First-principles data

Crystal & Space group & System & Theory & Remark & Result \\
\hline
tetragonal P42/nmc HfO2 with Be substituting 3.12% of the cation sites and charge-compensating vacancies on 1.56% of the O sites & - & ε_xx = ε_yy = 0% referred to the polar phase's (001) plane, this phase's own lowest-energy orientation, one SQS realization, Hf31BeO63 & r2SCAN meta-GGA & the same calculation in r2SCAN+rVV10 missed its lab check; the tetragonal cell is distorted, and is tetragonal only on average & mean static dielectric constant at fixed strain 33.3; out-of-plane static permittivity at fixed strain, fourfold axis in plane 37.1; lowest eigenvalue of the clamped static dielectric tensor 19.5; intermediate principal value of the clamped static dielectric tensor 37.1; largest principal static dielectric constant at fixed strain 43.3 \\
process ZnFBr(g) + e⁻ → ZnBr(g) + F⁺(g) + 2e⁻ & - & - & B2GP-PLYP-D3(BJ)//ωB97X-D3(BJ) & not checked against measurements & thermodynamic energy threshold E_thr at 0 K 22.45 eV \\
ZnSe & F-43m & slip by 1/2[1-10] on (110) & r2SCAN meta-GGA & not checked against measurements; the true top may lie between two points & unstable stacking energy, atoms relaxed laterally as well as along the fault normal 775 mJ/m²; u_max/u_slip on the γ-line, relaxed both normal to the plane and sideways 0.5 \\
alpha-quartz SiO2 & - & interstitial iridium (Ir(i)), net spin moment: 0 μB for charge -1, 1 μB for charge -2, metastable defect configuration for charge -2 & HISS & such values missed their lab check & relaxation energy in charge state -1, from the equilibrium geometry of charge state -2 1.67 eV \\
bare molybdenum(110) & - & reaction MoCl5 → MoCl4* + Cl* at a full inhibitor layer of butanal (bound by butanal → C4H7O* + ½ H2; 5.9 per nm²), less one molecule per cell,, in-plane cell area 1.54 nm², pressure of the gas 10 Pa & transition-state theory on rev-vdW-DF2//r2SCAN+rVV10 & not checked against measurements; each molecule is taken to wait as the bound ion; from a constrained structure, not a true saddle; other bonds change too; the inhibitors move aside, over an unknown barrier; the top may be a constrained point on the way into the layer; with estimated vibrations & log10 of the back-reaction rate constant in s⁻¹ at 400 °C -1.6 \\
gas-phase reaction Ni(Me-amd)2 → Ni(Me-amd) + Me-amd & - & Me-amd: N,N'-dimethylacetamidinate & r2SCAN-D4//PBE0-D3(BJ) & not checked against measurements & enthalpy change for the reaction at 298 K 368.8 kJ mol⁻¹ \\
the reaction Pt(CH3)3Cp(g) + SiH3N(CH3)2(g) → PtSi(s) + CpH(g) + CH3NCH2(g) + 3/2 C2H4(g) + 3 H2(g) & - & - & ωB97M(2) with measured sublimation enthalpies and rev-vdW-DF2's formation energy of the solid & the same calculation in ωB97M-V missed its lab check & reaction enthalpy at 298 K 0.00 eV \\
gas-phase reaction Hf(CH3)2Cp2 → Hf(CH3)Cp2 + CH3 & - & - & r2SCAN-D4//PBE0-D3(BJ) & not checked against measurements & enthalpy change for the reaction at 298 K 262.7 kJ mol⁻¹ \\
gas-phase protolysis RuCp2 + HCl → RuCpCl + CpH & - & - & PBE0-D3(BJ)//ωB97X-D3(BJ) & the same calculation in ωB97M-V missed its lab check on activation energies; the saddle lies below the separated products & enthalpy barrier at 298 K with respect to the free reactants on the singlet potential energy surface 143.4 kJ mol⁻¹ \\
*C2H6 → *C2H5 + *H over Ru(10-11) & - & - & harmonic transition-state theory on rev-vdW-DF2 & this method missed its lab check on barriers & log₁₀ of the forward rate constant k_f (s⁻¹) at 200 °C 7.8; log₁₀ of the forward rate constant k_f (s⁻¹) at 300 °C 8.5; log₁₀ of the forward rate constant k_f (s⁻¹) at 400 °C 9.0; log10 of the reverse reaction rate per site in s⁻¹ at unit coverages and 300 °C 4.3; common logarithm of the reaction probability per molecule striking the surface from the gas at 300 °C -3.0 \\
InGaZnO4 (R3m) with Si on 11.1% of the Zn sites (1.4×10²¹ cm⁻³) & - & crystal with Ga and Zn in separate layers, periodic array of neutral dopants, at the undoped r2SCAN lattice, no spin-orbit coupling & LAK on r2SCAN geometries & not checked against measurements & free-electron-to-donor ratio n/N_D 2 \\
protolytic equilibrium [WO2F(OH)(H2O)2] ⇌ [WO2F(OH)2(H2O)]⁻ + H⁺ in aqueous medium & - & - & r2SCAN-D4/SMD//B3LYP-D4 with no outer waters and a literature proton hydration energy & the same calculation in ωB97M-V/SMD missed its lab check; the method's mean absolute error on like measurements is 4.0 log units & pK_a at 25 °C 2.4 \\